Computed values

Within r²SCAN+D3(BJ), KHCl2 (No. 166) is found to have a calculated band gap of 6.24 eV.

C16H4Cl4N4 (No. 2) (under 1.5 GPa) was studied in r²SCAN+D3(BJ), where its electron effective mass equals 1.77 electron masses.

Within r²SCAN+D3(BJ), ferrocene (C10H10Fe) (No. 14) (under 2 GPa) is found to have a lattice constant a of 5.429 Å, a lattice constant b of 7.765 Å, a lattice constant c of 9.443 Å, a density of 1.869 g/cm³, a mean distance to the nearest neighbour of 1.122 Å and a shortest distance from Fe to its first shell of neighbours of 2.022 Å.

Within PET-MAD-S 1.6 (machine-learned potential), In2Ca (No. 166) is found to have a formation energy of -0.29 eV per atom.

Within DFT (PBEsol), In4Sb3PS4 (No. 8) is found to have a calculated band gap of 0.00 eV.

Within SCAN, HfK2Cs2Se4 (No. 21) (remark: doubtful) is found to have a hole mass (harmonic mean over directions) of 4.810 m_e.

Within DFT (PBEsol), Zn2Rh3Ba (No. 191) (under biaxial strain of -3.6% in the (0001) plane) is found to have a volume of 17.0 Å³ per atom.

ordered Mg0.6Hg0.4Se (No. 119) (under biaxial strain of +1.5% in the (001) plane) was studied in HSE06 hybrid DFT, where its volume equals 27.8 Å³ per atom.

Within SevenNet-0 (machine-learned potential), CuNiLa2 (No. 225) is found to have a volume of 22.9 Å³ per atom.

ordered MoS0.5SeTe0.5 (No. 156) (under biaxial strain of +1% in the (0001) plane) was studied in r²SCAN+rVV10, where its calculated smallest direct gap equals 0.630 eV.

MnMg2Cl6 (No. 12) (↑↓↑↓ spin stacking of (001) planes) was studied in rev-vdW-DF2, where its volume equals 22.1 Å³ per atom.

NbTe2 (P-6m2) (-3% uniaxial strain along [1-100], other dimensions held) was studied in r²SCAN+D3(BJ)-ATM, where its density of states within about 0.4 eV of the Fermi level equals 0.735 states/eV per atom.

YAgBa4O6 (No. 63) (under 20 GPa) was studied in DFT (PBEsol), where its volume equals 15.2 Å³ per atom.

Within DFT (PBEsol), ordered NbCoGe0.5Si0.5 (No. 26) (under 8 GPa) is found to have a density of states within about 0.4 eV of the Fermi level of 0.543 states/eV per atom.

Within DFT (PBEsol), CuAuHf4C2 (No. 187) is found to have a density of states within about 0.2 eV of the Fermi level of 0.715 states/eV per atom.

Within PBEsol+DMFT, Pd3Fe2Mn2 (No. 44) is found to have a calculated band gap of 0.00 eV.

ordered Cs2PdTe1.5Se0.5 (No. 12) (0% unlike-species pairs, Cm ordering) was studied in optB88-vdW, where its calculated band gap equals 0.99 eV.

C20H12I2N4O4 (No. 9) was studied in DSH, where its calculated band gap equals 3.24 eV.

TiZr4ScGe4 (No. 83) (fixed ScZr4TiSi4 cell) was studied in r2SCAN meta-GGA, where its bulk modulus equals 149 GPa.

Within r2SCAN meta-GGA, Zn2MoO4 (C2/c) (remark: doubtful: the cell may not be fully relaxed) is found to have an electron effective mass of 0.54 electron masses.

SnCr5 (No. 65) was studied in SevenNet-l3i5 (machine-learned potential) (remark: without LO-TO splitting), where its highest zone-center phonon equals 283 cm⁻¹.

CsHg2InTe4 (I222) was studied in HSE06 hybrid DFT, where its formation energy equals -0.56 eV per atom.

In4AuNi2 (No. 166) was studied in SevenNet-l3i5 (machine-learned potential), where its volume equals 20.4 Å³ per atom.

Within PET-OMat-S (machine-learned potential), InPd4Mn3 (No. 139) (remark: not the ground state; without LO-TO splitting) is found to have a highest zone-center phonon of 221 cm⁻¹.